Formula; Functional; Remark; Result
fluorine transfer from adsorbed Ta(NH₂)F₅ to the N-terminated ε-TaN(101̄1) surface to form adsorbed Ta(NH₂)F₄; harmonic transition-state theory on optB88-vdW//rev-vdW-DF2; "the same calculation in rev-vdW-DF2 missed its lab check on barriers; a bond is so stretched that an adsorbate may be little more than its pieces; the path may not begin at the reactant's pose; the saddle is mainly another motion than the bond's breaking"; "log10 of the forward rate constant in s⁻¹ at 200 °C 11.9; log10 of the forward rate constant in s⁻¹ at 300 °C 12.1; log10 of the forward rate constant in s⁻¹ at 400 °C 12.3"
the reaction CH3CHCHCH2* → CH2CHCHCH2* + H* on Mo(110); harmonic transition-state theory on rev-vdW-DF2; this method missed its lab check on barriers; "log10 of the forward rate constant in s⁻¹ at 200 °C 10.8; log10 of the forward rate constant in s⁻¹ at 300 °C 11.2; log10 of the forward rate constant in s⁻¹ at 400 °C 11.6; lg(k_rev/s⁻¹) at 300 °C, site-normalised, unit coverages 5.7"
cyclo[C(CCH)CCHCHCH]* → cyclo[C(CCH)CCCHCH]* + H* on Ir(211); harmonic transition-state theory on r2SCAN+rVV10//rev-vdW-DF2; the same calculation in rev-vdW-DF2 missed its lab check on barriers; "log10 of the forward rate constant in s⁻¹ at 200 °C -0.4; log10 of the forward rate constant in s⁻¹ at 300 °C 2.2; log10 of the forward rate constant in s⁻¹ at 400 °C 4.0; lg(k_rev/s⁻¹) at 300 °C, site-normalised, unit coverages 5.6"
H-transfer step from adsorbed CH₂CH to the Ru(101̄5) surface, CH₂CH* → C₂H₂* + H*; harmonic transition-state theory on optB88-vdW//rev-vdW-DF2; the same calculation in rev-vdW-DF2 missed its lab check on barriers; "log10 of the forward rate constant in s⁻¹ at 200 °C 10.3; log10 of the forward rate constant in s⁻¹ at 300 °C 10.8; log10 of the forward rate constant in s⁻¹ at 400 °C 11.1; lg(k_rev/s⁻¹) at 300 °C, site-normalised, unit coverages 4.6"
H-transfer step from adsorbed CH₂CHC(O)CHCC to the Rh(211) surface, CH₂CHC(O)CHCC* → CHCHC(O)CHCC* + H*; harmonic transition-state theory on rev-vdW-DF2; this method missed its lab check on barriers; "log10 of the forward rate constant in s⁻¹ at 200 °C 8.9; log10 of the forward rate constant in s⁻¹ at 300 °C 9.6; log10 of the forward rate constant in s⁻¹ at 400 °C 10.2; lg(k_rev/s⁻¹) at 300 °C, site-normalised, unit coverages 9.4"
ligand-loss step on N/Ti-terminated TiN(100) (Ti(CH₃CH(CH₃)O)(NH₃)* → Ti(NH₃)* + CH₃CH(CH₃)O*); harmonic transition-state theory on rev-vdW-DF2; this method missed its lab check on barriers; "log10 of the forward rate constant in s⁻¹ at 200 °C -0.7; log10 of the forward rate constant in s⁻¹ at 300 °C 1.9; log10 of the forward rate constant in s⁻¹ at 400 °C 3.7"
Br loss from TiBr₂* to give TiBr* and Br* on Si-terminated C49-TiSi₂(021) (a axis shortest, b axis longest); harmonic transition-state theory on r2SCAN+rVV10//rev-vdW-DF2; the same calculation in rev-vdW-DF2 missed its lab check on barriers; "log10 of the forward rate constant in s⁻¹ at 200 °C 10.4; log10 of the forward rate constant in s⁻¹ at 300 °C 10.8; log10 of the forward rate constant in s⁻¹ at 400 °C 11.0; lg(k_rev/s⁻¹) at 300 °C, site-normalised, unit coverages 7.9"
decomposition of adsorbed CCN to adsorbed CN and adsorbed atomic carbon on Si-terminated NbSi₂(101̄2); harmonic transition-state theory on optB88-vdW//rev-vdW-DF2; "the same calculation in rev-vdW-DF2 missed its lab check on barriers; the surface itself rearranges"; "log10 of the forward rate constant in s⁻¹ at 200 °C -1.7; log10 of the forward rate constant in s⁻¹ at 300 °C 0.9; log10 of the forward rate constant in s⁻¹ at 400 °C 2.8; lg(k_rev/s⁻¹) at 300 °C, site-normalised, unit coverages 5.9"
elementary step *Al(CH₃CH(CH₂)CH₃)Cl₂ → *Al(CH₃CH(CH₂)CH₃)Cl + *Cl on NiAl(110) (Al/Ni-terminated); harmonic transition-state theory on rev-vdW-DF2; this method missed its lab check on barriers; "log10 of the forward rate constant in s⁻¹ at 200 °C 8.3; log10 of the forward rate constant in s⁻¹ at 300 °C 9.1; log10 of the forward rate constant in s⁻¹ at 400 °C 9.7; lg(k_rev/s⁻¹) at 300 °C, site-normalised, unit coverages 11.7; log10 of the reactive sticking coefficient at 300 °C 0.0"
the reaction CN* → C* + N* on Mo/N-terminated β-Mo2N(001); harmonic transition-state theory on rev-vdW-DF2; "this method missed its lab check on barriers; a lower path, on which other bonds change too, may exist"; "log10 of the forward rate constant in s⁻¹ at 200 °C -7.3; log10 of the forward rate constant in s⁻¹ at 300 °C -3.8; log10 of the forward rate constant in s⁻¹ at 400 °C -1.3; lg(k_rev/s⁻¹) at 300 °C, site-normalised, unit coverages -12.6"
the reaction AlH3I* + Cu* → AlH2I* + CuH* on Cu(111); harmonic transition-state theory on RPBE//rev-vdW-DF2; a bond is so stretched that an adsorbate may be little more than its pieces; "log10 of the forward rate constant in site⁻¹ s⁻¹ at 200 °C and unit coverages 10.9; log10 of the forward rate constant in site⁻¹ s⁻¹ at 300 °C and unit coverages 11.3; log10 of the forward rate constant in site⁻¹ s⁻¹ at 400 °C and unit coverages 11.6"